Li3YIn4 in Fmm2, orthorhombic, spin-orbit: if heavy
functional: DFT (r2SCAN)
logarithmic average phonon frequency ω_log in r2SCAN, including any spin-orbit correction: 8.1 meV
r2SCAN London penetration depth λ_L in the clean limit, including any SOC correction: 75 nm
coherence length ξ of the defect-free superconductor from r2SCAN, with any correction for spin-orbit interaction: 269 nm
r2SCAN Fermi-surface spread of the superconducting gap Δ_k, including any spin-orbit correction: 56 %
λ⟨ω²⟩ (r2SCAN, with any SOC correction): 93 meV²

Tc2RuAl2B2 in Cmmm, spin-orbit: if heavy
functional: DFT (r2SCAN)
logarithmic average phonon frequency ω_log in r2SCAN, including any spin-orbit correction: 27.0 meV
r2SCAN London penetration depth λ_L in the clean limit, including any SOC correction: 57 nm
coherence length ξ of the defect-free superconductor from r2SCAN, with any correction for spin-orbit interaction: 3806 nm
λ⟨ω²⟩ (r2SCAN, with any SOC correction): 392 meV²
depairing critical current density in the clean limit: 0.83 MA/cm²

ScCuSi in Pnma, orthorhombic, spin-orbit: if heavy
functional: DFT (r2SCAN)
logarithmic average phonon frequency ω_log in r2SCAN, including any spin-orbit correction: 22.2 meV
λ⟨ω²⟩ (r2SCAN, with any SOC correction): 147 meV²

ScTi3N4 in R-3m, rhombohedral, spin-orbit: if heavy
functional: DFT (r2SCAN)
logarithmic average phonon frequency ω_log in r2SCAN, including any spin-orbit correction: 34.4 meV
r2SCAN London penetration depth λ_L in the clean limit, including any SOC correction: 45 nm
coherence length ξ of the defect-free superconductor from r2SCAN, with any correction for spin-orbit interaction: 84 nm
r2SCAN Fermi-surface spread of the superconducting gap Δ_k, including any spin-orbit correction: 38 %
λ⟨ω²⟩ (r2SCAN, with any SOC correction): 1102 meV²
depairing critical current density in the clean limit: 60 MA/cm²

B1 zirconium mononitride, spin-orbit: if heavy
functional: DFT (r2SCAN)
logarithmic average phonon frequency ω_log in r2SCAN, including any spin-orbit correction: 29.4 meV
r2SCAN London penetration depth λ_L in the clean limit, including any SOC correction: 30 nm
coherence length ξ of the defect-free superconductor from r2SCAN, with any correction for spin-orbit interaction: 56 nm
r2SCAN Fermi-surface spread of the superconducting gap Δ_k, including any spin-orbit correction: 46 %
λ⟨ω²⟩ (r2SCAN, with any SOC correction): 1221 meV²

hcp magnesium metal in P6_3/mmc, hexagonal, spin-orbit: if heavy
functional: DFT (r2SCAN)
logarithmic average phonon frequency ω_log in r2SCAN, including any spin-orbit correction: 21.0 meV
product λ⟨ω²⟩ of EPC constant and mean square phonon frequency: 132.9 meV²

YCuSi2 in C2/m, monoclinic, spin-orbit: if heavy
functional: DFT (r2SCAN)
logarithmic average phonon frequency ω_log in r2SCAN, including any spin-orbit correction: 13.9 meV
product λ⟨ω²⟩ of EPC constant and mean square phonon frequency: 133.5 meV²

Sc2TiN3 in P-3m1, trigonal, spin-orbit: if heavy
functional: DFT (r2SCAN)
logarithmic average phonon frequency ω_log in r2SCAN, including any spin-orbit correction: 40.0 meV
r2SCAN London penetration depth λ_L in the clean limit, including any SOC correction: 53 nm
coherence length ξ of the defect-free superconductor from r2SCAN, with any correction for spin-orbit interaction: 1667 nm
λ⟨ω²⟩ (r2SCAN, with any SOC correction): 822 meV²
depairing critical current density in the clean limit: 2.19 MA/cm²

Ho3N2Se in P-3m1, trigonal, spin-orbit: if heavy
functional: DFT (r2SCAN)
logarithmic average phonon frequency ω_log in r2SCAN, including any spin-orbit correction: 24.8 meV
λ⟨ω²⟩ (r2SCAN, with any SOC correction): 301 meV²

ordered Sc2Mg0.5Zn2.5 in P4/mmm, tetragonal, spin-orbit: if heavy
functional: DFT (r2SCAN)
logarithmic average phonon frequency ω_log in r2SCAN, including any spin-orbit correction: 15.4 meV
λ⟨ω²⟩ (r2SCAN, with any SOC correction): 121 meV²

Sc4RhAl3 in Im-3m, spin-orbit: if heavy
functional: DFT (r2SCAN)
logarithmic average phonon frequency ω_log in r2SCAN, including any spin-orbit correction: 15.6 meV
λ⟨ω²⟩ (r2SCAN, with any SOC correction): 67 meV²

Sc4TiN5 in I4/m, tetragonal, spin-orbit: if heavy
functional: DFT (r2SCAN)
logarithmic average phonon frequency ω_log in r2SCAN, including any spin-orbit correction: 38.9 meV
r2SCAN London penetration depth λ_L in the clean limit, including any SOC correction: 57 nm
coherence length ξ of the defect-free superconductor from r2SCAN, with any correction for spin-orbit interaction: 4502 nm
λ⟨ω²⟩ (r2SCAN, with any SOC correction): 748 meV²

LaRh3B2 in P6/mmm, hexagonal, spin-orbit: if heavy
functional: DFT (r2SCAN)
logarithmic average phonon frequency ω_log in r2SCAN, including any spin-orbit correction: 14.7 meV
r2SCAN London penetration depth λ_L in the clean limit, including any SOC correction: 52 nm
coherence length ξ of the defect-free superconductor from r2SCAN, with any correction for spin-orbit interaction: 63 nm
r2SCAN Fermi-surface spread of the superconducting gap Δ_k, including any spin-orbit correction: 74 %
product λ⟨ω²⟩ of EPC constant and mean square phonon frequency: 530 meV²

CaTi2N3 in P-3m1, trigonal, spin-orbit: if heavy
functional: DFT (r2SCAN)
logarithmic average phonon frequency ω_log in r2SCAN, including any spin-orbit correction: 29.0 meV
r2SCAN London penetration depth λ_L in the clean limit, including any SOC correction: 68 nm
coherence length ξ of the defect-free superconductor from r2SCAN, with any correction for spin-orbit interaction: 30 nm
r2SCAN Fermi-surface spread of the superconducting gap Δ_k, including any spin-orbit correction: 22 %
λ⟨ω²⟩ (r2SCAN, with any SOC correction): 1086 meV²
depairing critical current density in the clean limit: 72.5 MA/cm²

Ti3C2N in P-3m1, trigonal, spin-orbit: if heavy
functional: DFT (r2SCAN)
logarithmic average phonon frequency ω_log in r2SCAN, including any spin-orbit correction: 45.8 meV
λ⟨ω²⟩ (r2SCAN, with any SOC correction): 945 meV²
thermodynamic critical field μ₀H_c(T = 0 K): 0 mT

KNi2Ga9 in P-62m, spin-orbit: if heavy
functional: DFT (r2SCAN)
logarithmic average phonon frequency ω_log in r2SCAN, including any spin-orbit correction: 12.8 meV
r2SCAN London penetration depth λ_L in the clean limit, including any SOC correction: 59 nm
coherence length ξ of the defect-free superconductor from r2SCAN, with any correction for spin-orbit interaction: 453 nm
r2SCAN Fermi-surface spread of the superconducting gap Δ_k, including any spin-orbit correction: 49 %
product λ⟨ω²⟩ of EPC constant and mean square phonon frequency: 125 meV²

Sc3GeS2 in C2/m, monoclinic, spin-orbit: if heavy
functional: DFT (r2SCAN)
logarithmic average phonon frequency ω_log in r2SCAN, including any spin-orbit correction: 25.1 meV
λ⟨ω²⟩ (r2SCAN, with any SOC correction): 184 meV²
thermodynamic critical field μ₀H_c(T = 0 K): 0 mT

ZrAsSe in P4/nmm, tetragonal, spin-orbit: if heavy
functional: DFT (r2SCAN)
logarithmic average phonon frequency ω_log in r2SCAN, including any spin-orbit correction: 15.4 meV
r2SCAN London penetration depth λ_L in the clean limit, including any SOC correction: 51 nm
coherence length ξ of the defect-free superconductor from r2SCAN, with any correction for spin-orbit interaction: 367 nm
r2SCAN Fermi-surface spread of the superconducting gap Δ_k, including any spin-orbit correction: 47 %
λ⟨ω²⟩ (r2SCAN, with any SOC correction): 173 meV²

Sc4ZnAl3 in Im-3m, cubic, spin-orbit: if heavy
functional: DFT (r2SCAN)
logarithmic average phonon frequency ω_log in r2SCAN, including any spin-orbit correction: 19.7 meV
λ⟨ω²⟩ (r2SCAN, with any SOC correction): 102 meV²

Ti6ON2 in Pnnm, orthorhombic, spin-orbit: if heavy
functional: DFT (r2SCAN)
logarithmic average phonon frequency ω_log in r2SCAN, including any spin-orbit correction: 33.2 meV
λ⟨ω²⟩ (r2SCAN, with any SOC correction): 458 meV²

V3C2 in R-3m, spin-orbit: if heavy
functional: DFT (r2SCAN)
logarithmic average phonon frequency ω_log in r2SCAN, including any spin-orbit correction: 39.0 meV
λ⟨ω²⟩ (r2SCAN, with any SOC correction): 780 meV²
depairing critical current density in the clean limit: 0.00 MA/cm²

ScRuSi in Pnma, spin-orbit: if heavy
functional: DFT (r2SCAN)
logarithmic average phonon frequency ω_log in r2SCAN, including any spin-orbit correction: 19.8 meV
r2SCAN London penetration depth λ_L in the clean limit, including any SOC correction: 77 nm
coherence length ξ of the defect-free superconductor from r2SCAN, with any correction for spin-orbit interaction: 52 nm
r2SCAN Fermi-surface spread of the superconducting gap Δ_k, including any spin-orbit correction: 24 %
λ⟨ω²⟩ (r2SCAN, with any SOC correction): 391 meV²

YZr2N3 in P-3m1, trigonal, spin-orbit: if heavy
functional: DFT (r2SCAN)
logarithmic average phonon frequency ω_log in r2SCAN, including any spin-orbit correction: 32.4 meV
r2SCAN London penetration depth λ_L in the clean limit, including any SOC correction: 41 nm
coherence length ξ of the defect-free superconductor from r2SCAN, with any correction for spin-orbit interaction: 116 nm
r2SCAN Fermi-surface spread of the superconducting gap Δ_k, including any spin-orbit correction: 46 %
λ⟨ω²⟩ (r2SCAN, with any SOC correction): 1007 meV²
depairing critical current density in the clean limit: 53 MA/cm²

Zr2Ni2Pd in Immm, orthorhombic, spin-orbit: if heavy
functional: DFT (r2SCAN)
logarithmic average phonon frequency ω_log in r2SCAN, including any spin-orbit correction: 11.1 meV
r2SCAN London penetration depth λ_L in the clean limit, including any SOC correction: 74 nm
coherence length ξ of the defect-free superconductor from r2SCAN, with any correction for spin-orbit interaction: 71 nm
r2SCAN Fermi-surface spread of the superconducting gap Δ_k, including any spin-orbit correction: 45 %
λ⟨ω²⟩ (r2SCAN, with any SOC correction): 159 meV²